Simulation summary

At the HSE06+D3 level, C14H12Cl6Si2 (P-1) (+0.5% (001) biaxial strain) shows a distance from carbon to the furthest atom in its first coordination sphere of 1.512 angstrom. At the rVV10 level, C17H15NO4 (P1) (+1% (001) biaxial strain) (remark: doubtful: the result may have an error that comes from the set-up or the analysis) shows a distance from carbon to the furthest atom in its first coordination sphere of 1.519 angstrom. At the r2SCAN+D3(BJ) level, C16H15 (P-1) (at p = 1.5 GPa) shows a distance from carbon to the furthest atom in its first coordination sphere of 1.496 angstrom and a ΔV/V of -9.352 %. According to rVV10, C18H12N2Se2 (P-1) (at 6 GPa) has a distance from carbon to the furthest atom in its first coordination sphere of 1.434 angstrom and a ΔV/V of -17.33 %. At the r2SCAN+D3(BJ) level, C18H12N4 (P-1) shows a distance from carbon to the furthest atom in its first coordination sphere of 1.441 angstrom. According to HSE06+D3, C12H14N4O2 (P21/c) (at 1.5 GPa) has a distance from carbon to the furthest atom in its first coordination sphere of 1.446 angstrom and a ΔV/V of -7.887 %. According to HSE06+D3, C4H4Cl2HgN2O (P21/c) (at p = 6 GPa) has a distance from carbon to the furthest atom in its first coordination sphere of 1.357 angstrom and a ΔV/V of -20.75 %. According to r2SCAN, C (C2/m) (+0.5% axial strain in the [100] direction) has a distance from carbon to the furthest atom in its first coordination sphere of 1.591 angstrom and an average lateral strain of -0.028 %. According to rVV10, C8H22N2O20 (P-1) (at p = 1.5 GPa) (remark: doubtful: the cell's symmetry or starting geometry may have kept it from a lower structure) has a distance from carbon to the furthest atom in its first coordination sphere of 1.294 angstrom and a ΔV/V of -8.698 %. At the PBEsol level, the cobalt gallium carbide Co5GaC2 (Immm) (-0.5% (001) biaxial strain) shows a distance from carbon to the furthest atom in its first coordination sphere of 2.158 angstrom and a (001) out-of-plane strain of 0.627 %. At the rVV10 level, C6H9N3S2 (P21) (+3% biaxial strain in the (001) plane) shows a distance from carbon to the furthest atom in its first coordination sphere of 1.695 angstrom and a (001) out-of-plane strain of -0.332 %. According to r2SCAN+D3(BJ), C32H16O6 (P21/c) (at p = 1 GPa) has a distance from carbon to the furthest atom in its first coordination sphere of 1.472 angstrom. According to HSE06+D3, C8H10N2O6 (P1) has a distance from carbon to the furthest atom in its first coordination sphere of 1.320 angstrom. According to PBEsol, GeSi7C2 (Imm2) (at p = 3 GPa) has a distance from carbon to the furthest atom in its first coordination sphere of 1.926 angstrom and a ΔV/V of -9.966 %. According to r2SCAN, the vanadium lead carbide V3PbC (Cmcm) (at p = 8 GPa) has a distance from carbon to the furthest atom in its first coordination sphere of 2.004 angstrom and a ΔV/V of -5.177 %. According to r2SCAN+rVV10, C6H12O6Re2S2 (P-1) (at p = 4 GPa) has a distance from carbon to the furthest atom in its first coordination sphere of 1.094 angstrom and a ΔV/V of -14.59 %.